{"compound": "interstitial H near the interface of SiO2 on Si(110)", "system": "0.2 Å into the Si from interface 1, bonded to 1 Si at charge +1, bonded to 1 Si at charge -1", "method": "r²SCAN", "remark": "one site in one model; its depth differs with its charge; the same calculation in HSE06 missed its lab check", "(+1/-1) charge transition level above the Si VBM [eV]": 0.72}
{"compound": "O vacancy near the interface of a Hf₀.₅Zr₀.₅O₂ and SiO₂ bilayer on Si(001), Hf₀.₅Zr₀.₅O₂ outermost", "system": "0.8 Å into the amorphous SiO2 from interface 3, the second interface of SiO2 with Hf0.5Zr0.5O2, at a site bonded to 1 Hf + 1 Si + 1 Zr", "method": "HSE06", "remark": "one site in one model; one charge is only metastable; the defect moves or rebonds away from this site; not converged with the cell's size; this method missed its lab check", "(+1/0) charge transition level above the Si VBM [eV]": -0.71, "EC − Et (+1/0, Si) [eV]": 1.84, "thermodynamic transition level ε(+1/0) relative to the valence band maximum of amorphous Hf₀.₅Zr₀.₅O₂ [eV]": 2.58, "Ec − E(+1/0), amorphous Hf₀.₅Zr₀.₅O₂ [eV]": 2.73, "thermodynamic transition level ε(+1/0) relative to the valence band maximum of amorphous SiO₂ [eV]": 3.14, "Ec − E(+1/0), amorphous SiO₂ [eV]": 4.33}
{"compound": "an N dangling bond (backed by two Si) near the interface of Si3N4 on Si(001)", "system": "0.6 Å into the amorphous Si3N4 from interface 2", "method": "TASK", "remark": "one site in one model; one charge is only metastable; the glass itself may hold the carrier; the same calculation in HSE06 missed its lab check", "(+1/-1) charge transition level above the Si VBM [eV]": -0.88}
{"compound": "H interstitial near the HfO₂–Si(001) interface", "system": "0.6 Å into the Si from interface 1, the upper (001) face of Si against HfO2, bonded to 1 O at charge +1, bonded to 1 Hf + 1 Si at charge -1", "method": "HSE06", "remark": "one site in one model; a metastable level; this method missed its lab check", "(0/-1) charge transition level above the Si VBM [eV]": 0.50, "EC − Et (0/-1, Si) [eV]": 0.63, "thermodynamic transition level ε(0/-1) relative to the valence band maximum of amorphous HfO₂ [eV]": 2.67, "Ec − E(0/-1), amorphous HfO₂ [eV]": 2.88}
{"compound": "threefold-coordinated Si atom bonded to two Si and one O, close to the interface of ZrO₂/SiO₂ on Si(001)", "system": "0.5 Å from the bottom SiO₂/Si(001) interface (interface 4), on the Si side", "method": "r²SCAN", "remark": "one site in one model; one charge is only metastable; the same calculation in HSE06 failed its lab check", "(+1/0) charge transition level above the Si VBM [eV]": -0.03, "(0/-1) charge transition level above the Si VBM [eV]": 0.83}
{"compound": "threefold-coordinated Si defect (bonded to three Si) to which Cl is added, near the interface of Al₂O₃ on (001)-oriented Si", "system": "0.9 Å below the upper Al₂O₃/Si(001) interface (interface 1), in the Si", "method": "r²SCAN", "remark": "one site in one model; one charge is only metastable; a lower structure may be missing; the passivant also bonds to other atoms; the passivant doesn't stay bonded at the defect; the defect moves or rebonds away from this site; the same calculation in HSE06 missed its lab check", "(0/-2) charge transition level above the Si VBM [eV]": 1.02}
{"compound": "regular Si-Si bond with added H near the interface of Si4O5N2 on Si(001)", "system": "located in Si, interface 1 at a distance of 1.0 Å", "method": "r²SCAN", "remark": "one site in one model; the passivant doesn't stay bonded at the defect; the defect moves or rebonds away from this site; the same calculation in HSE06 missed its lab check", "(+1/0) charge transition level above the Si VBM [eV]": 0.66}
{"compound": "O vacancy near the interface of a HfO₂ and SiO₂ bilayer on Si(001), HfO₂ outermost", "system": "first SiO₂/a-HfO₂ interface (no. 2), 3.5 Å inside the HfO₂, site coordination 3 Hf", "method": "TASK", "remark": "one site in one model; a metastable level in HSE06; the glass itself may hold the carrier; a nearby site is lower; a lower state of another sort isn't counted; the same calculation in HSE06 missed its lab check", "(+1/0) charge transition level above the Si VBM [eV]": 0.71}